Within a mean-field microkinetic model on optB88-vdW//rev-vdW-DF2 (worse than guessing on published processes), thermal ALD of HfN on Hf/N-terminated HfN(100) from Hf(N(CH3)2)4, then (CH3)2NNH2 (doses: 10 Pa for 2 s then 100 Pa for 10 s, with 5 s purges) (remark: this model missed its lab check; the model lacks some of a nitride's states, so a lack of growth may be false; growth from the precursor alone may be false; the model has no sink for the precursor's carbon, so any that stays limits growth; saturation is unsure, as dense layers rebuild the surface; self-limited growth, off the film's composition, with solid C favoured) is found to have a net Hf atom uptake per ALD cycle at 300 °C of 1.2 atoms/nm² and a net N atom uptake per ALD cycle at 300 °C of 1.6 atoms/nm². decomposition of SiH<sub>3</sub>Cl* to SiH<sub>3</sub>* + Cl* on Ru/Si-terminated RuSi(110) in the CsCl structure type, preloaded with 13.4 O/nm² (cell cross-section 0.97 nm^2) was studied in RPBE//rev-vdW-DF2 (remark: the layer has a lower arrangement that the search missed; the barrier may be too high, as the path starts above the reactants' lowest state; the surface itself rearranges; counts from the reactant's rearranged layer; the top may be too high, as its layer is in a higher form than the reactant's; may include a further rebuilding of the surface; it binds differently on the clean surface), where its transition-state energy relative to that on the clean surface, both referenced to the gas phase equals 3.17 eV. Within r²SCAN on r²SCAN+rVV10 geometries, an N atom (in C12H29N3Ta; bonded to C and Ta) of the adsorbed product of the step O-H* + Ta(NtBu)(NEt2)3 → O-Ta(NtBu)(NEt2)2* + HNEt2 on non-crystalline InGaZnO<sub>4</sub> carrying 6.9 OH per nm² of surface (at a coverage of 0.86/nm²) (remark: one small patch, and a learned potential made the glass; the surface is metastable, as it has a lower form; the product may have lower forms) is found to have a ground-state partial charge on N from Bader analysis of -1.24 e, a Bader charge on core-ionised N, counting the hole's positive charge of -1.12 e and an adsorbate's uptake of Bader electrons in response to core ionisation (overstates the charge transfer) of 0.24. solid Sn(S2CNEt2)4 (molecular crystal, space group C2/c, Z = 2 in the primitive cell) was studied in r²SCAN-D4//rev-vdW-DF2 (remark: the same calculation in rev-vdW-DF2 missed its lab check on differences between like compounds; melting and decomposition are ignored; this method overstates metal-organics' vapor pressures, on average over tenfold), where its log10 of the vapor pressure in Pa at 25 °C equals -16.8, its log10 of the vapor pressure in Pa at 325 °C equals 2.7, its log10 of the vapor pressure in Pa at 375 °C equals 4.2, its log10 of the vapor pressure in Pa at 425 °C equals 5.4 and its sublimation temperature at 1 Torr vapor pressure equals 581 K. Within HSE06 hybrid DFT, N vacancy close to the Si(001)/Si<sub>2</sub>N<sub>2</sub>O interface (depth 0.2 Å in Si (interface 1), site coordinated by 3 Si) (remark: one site in one model; the defect moves or rebonds away from this site; this method missed its lab check; includes rebonding) is found to have an E − E<sub>v</sub> of Si for the vertical 0 → +1 transition of -0.12 eV, a Franck-Condon relaxation energy in charge state +1 after the vertical transition from 0 of 0.78 eV and a mass-weighted distortion ΔQ (+1/0) of 10.7 amu^½ Å. Within binary-encounter-Bethe (BEB) theory on G0W0 levels//ωB97X-D3(BJ), gaseous PbOCl2 (name: dichlorooxolead) (remark: not checked against measurements; too low, as an outer core shell is left out) is found to have an electron energy at the ionization cross section maximum of 70 eV. Atomic phosphorus adsorbed on the (111) surface of copper (Cu) (space group #225) (P at the square-microfacet, close-packed A step of an unreconstructed (557) surface (terraces 12.4 Å wide), one P per 7.6 Å of step edge, with 2 Cu neighbours at the step foot, 2 at the step edge and 1 on the terrace) was studied in r²SCAN+rVV10 on rescaled PBEsol geometries (remark: not checked against measurements), where its relative energy ΔE with respect to the most favorable terrace site equals -0.95 eV. Within r²SCAN on HSE06 geometries, Cl on O's site next to Nb on Zr's site in monoclinic ZrO2 (space group P21/c) (charge -1, spin 1/2, on the O site with 3 Zr at a mean 2.09 Å, about C1 symmetry, nucleus: Zr with 6 O at 2.03 to 2.26 Å and 1 Cl at 2.61 Å, 3.62 Å from the atom with the most spin) (remark: hardly checked against measurements for such a metal; the isotropic part lacks core polarization; in a test radical the isotropic part was over 25% off the all-electron value) is found to have an anisotropic component (A∥ − A<sub>iso</sub>)/2 of the ⁹¹Zr hyperfine tensor of -0.80 MHz. RuCl2(CO)3 adsorbed on Ru(0001) precovered with 23.9 B per nm² (1.59 nm² cell) was studied in rev-vdW-DF2 (remark: this method missed its lab check on clean surfaces; an adsorbed state may be short-lived; the search may have missed a lower arrangement of the layer), where its E<sub>ads</sub> (negative if bound) equals -2.79 eV. Within DD-PBE0 on HSE06 geometries, a Mg substitutional on Al next to a Sc substitutional on Al in 2H-aluminium nitride (Q = 0, S = 1/2, point group ~Cs) is found to have a total aluminum spin population of -0.01 electrons, a total magnesium spin population of 0.02 electrons, a total nitrogen spin population of 0.98 electrons and a total scandium spin population of 0.01 electrons. Within DFT (PBEsol), Fe_5 on single-layer MoTe<sub>2</sub> (putative global minimum, unreacted with the surface) (remark: the same calculation in r2SCAN+rVV10 missed its lab check) is found to have a formation energy per atom with respect to bulk metal of 2.18 eV and an energy released per atom on forming the adsorbed cluster from free gas-phase atoms (positive if exothermic) of 3.47 eV. Within r²SCAN+rVV10, ZrCp(NMe2)3 adsorbed on fluorinated bixbyite Y2O3(111), with 3.1 bridging F per nm² (adsorbed without dissociation, 0.52/nm²) is found to have a shortest N-Y bond length between adsorbate and surface of 2.56 Å, a shortest Zr-O bond length between adsorbate and surface of 2.17 Å, a largest adsorption-induced change in Zr-N bond length of 0.179 Å, a largest adsorption-induced change in Zr-C bond length of 0.131 Å and a largest change in C–C bond distance upon adsorption of -0.018 Å. OH⁻ attack on a Si(OH)<sub>2</sub>F-OSiH<sub>3</sub> cluster representing SiO<sub>2</sub> with Si–O bond rupture in aqueous medium (4 extra explicit H2O, [etchant] = 1 M, associative pathway) was studied in ωB97M-V/C-PCM//B3LYP-D4 (remark: this method missed its lab check), where its effective activation Gibbs energy at 25 °C (maximum rise above the lowest preceding minimum, reactants included) equals 50.5 kJ mol⁻¹ and its log10 of the pseudo-first-order Eyring rate constant per bond in s⁻¹ at 25 °C and 1 mol/L etchant equals 3.9. Within DD-RSH-CAM, a B substitutional on Se in Zn<sub>3</sub>MgSe<sub>4</sub> (space group #215) (alloy with an ordered atomic arrangement) (remark: this charge state isn't settled) is found to have a distance between B and its nearest neighbor Se in the +2 charge state of 2.05 Å, a displacement of B from the lattice site in charge state +2 of 2.07 Å, a distance between B and its nearest neighbor Zn in the 0 charge state of 2.28 Å, a displacement of B from the lattice site in charge state 0 of 0.06 Å, a distance between B and its nearest neighbor Zn in the -1 charge state of 2.07 Å and a displacement of B from the lattice site in charge state -1 of 0.12 Å. A Hf substitutional on In next to a N substitutional on O in cubic diindium trioxide (defect charge 0, In site with CN = 6, host d(In–O) = 2.13–2.23 Å) was studied in r2SCAN meta-GGA, where its average partial charge from Bader analysis of 2 oxygen atoms 2.3 Å away from the defect center equals -1.32 e, its Bader effective charge of an individual O atom at a distance of 2.5 Å from the defect center equals -1.32 e, its average partial charge from Bader analysis of 2 indium atoms 2.6 Å away from the defect center equals 1.88 e, its Bader effective charge of an individual O atom at a distance of 2.6 Å from the defect center equals -1.32 e, its Bader effective charge of an individual In atom at a distance of 2.9 Å from the defect center equals 1.87 e and its Bader effective charge of an individual O atom at a distance of 3.0 Å from the defect center equals -1.32 e. Within PBEsol on rescaled r²SCAN geometries, cleavage along the (10-11) plane of lithium metaniobate (LiNbO<sub>3</sub>) (space group #161) (LiNbO<sub>3</sub> prototype, corrugated fracture plane with 0.60 Å of interlocking, O termination on both faces) (remark: not checked against measurements; may depend on the slab's thickness; the slab may have begun to change phase, so it may depend on the thickness) is found to have a relaxed work of separation W<sub>sep</sub> in the 1×1 surface cell (both surfaces combined) of 2.44 J m⁻². Within LC-ωPBE-D3(BJ)/SMD//B3LYP-D4 with no outer waters and a literature proton hydration energy, H⁺ release from C<sub>4</sub>H<sub>6</sub>O<sub>5</sub> forming C<sub>4</sub>H<sub>5</sub>O<sub>5</sub>⁻ in aqueous medium (ligand, in any protonation state: L-malate) (remark: the same calculation in ωB97M-V/SMD missed its lab check; the method's mean absolute error on like measurements is 3.8 log units) is found to have an acid dissociation constant (pKa) at 25 °C of 5.5. An added Al atom in Cu3Al (space group Pmmn) (having taken the site of one Cu, which it pushed off, with the a axis shorter than b) was studied in RPBE + dilute-defect thermodynamics (remark: not checked against measurements; a host atom left its site as it relaxed; may not be converged with the cell's size; may depend on the cell's size), where its effective E<sub>f</sub> of the defect in stoichiometric material at low T equals 3.19 eV. Within r²SCAN+rVV10, the reaction AsH2C(CH3)3(g) → AsH2* + C(CH3)3* (dissociative adsorption; AsH2 goes to the As atom and C(CH3)3 to the Al atom) at two bonded surface atoms (bare Al and bare As) on clean AlAs (110) facet (periodic surface cell, 1.36 nm²) is found to have an As-As bond length of the newly formed bond in the product of 2.45 Å and a C-Al internuclear distance across the new bond in the optimized product structure of 2.01 Å. A Ni interstitial in trigonal yttrium oxide fluoride was studied in DD-RSH-CAM (remark: a lower state may be missing; less sure for a partly filled d or f shell; the carriers may be the host's own; a charge may not be stable; the host's gap may be too wide; this method missed its lab check), where its (+4/+2) charge transition level above the VBM equals 1.29 eV and its (+4/+2) charge transition level below the CBM equals 7.23 eV. Within BEEF-vdW on rescaled rev-vdW-DF2 geometries, Hf_Si defect 2.3 Å beneath the Mo/Si-terminated tetragonal MoSi<sub>2</sub>(110) surface (remark: the same calculation in rev-vdW-DF2 missed its lab check on pure metals) is found to have a ΔE<sub>sub</sub> (Hf from Hf(s), Si to Si(s)) of 1.44 eV and an impurity segregation energy, E(this site) − E(same site type 4.5 Å deep) of -0.19 eV. Sb-substituted GaAs (F-43m, 3.12% Sb occupancy on the As site, 6.9×10²⁰ cm⁻³) (periodic dopants in charge state q = 0, undoped lattice parameters from r2SCAN) was studied in r2SCAN meta-GGA (remark: not checked against measurements), where its calculated lattice-strain contribution to the doping-induced band gap change equals -0.064 eV. Within ωB97M-V/SMD//B3LYP-D4, the aqueous oxidation of the Ge-H bond of GeH<sub>2</sub>(SiH<sub>3</sub>)-H (a SiGe cluster model) by H<sub>2</sub>O<sub>2</sub> with HF (3 additional explicit water molecules, 1 M preassociated etchant, single-step oxidation) (remark: this method missed its lab check; the change with temperature is unreliable; B3LYP-D4 and ωB97M-V disagree, so the saddle may be misplaced; probably too high, as this functional overestimates saddles with a long O-O bond; ωB97M-V's barriers for Ge and SiGe are far above those from measured etch rates) is found to have an effective activation Gibbs energy at 80 °C (maximum rise above the lowest preceding minimum, reactants included) of 161.4 kJ mol⁻¹ and a log10 of the Eyring rate constant per bond (s⁻¹) at 80 °C and 1 M preassociated etchant of -11.0. the aqueous cleavage of the Al-N bond of Al(OH)F(H2O)-NHAl(OH)2(H2O) (a cluster model of AlN) by HF with H3O⁺ (3 further explicit waters, etchant at 1 mol/L, its parts already together, a path on which the metal first binds the new group) was studied in r²SCAN-D4/SMD//B3LYP-D4 (remark: this method missed its lab check; the change with temperature is unreliable; the metal has fewer neighbors than in many solids, so may react far more easily than its film; the metal may hold too few waters; ωB97M-V's barriers on metals are below measured ones; forms with a further bridge, which can be much lower, were left out), where its log10 of the Eyring rate constant per bond (s⁻¹) at 80 °C and 1 M preassociated etchant equals 4.8.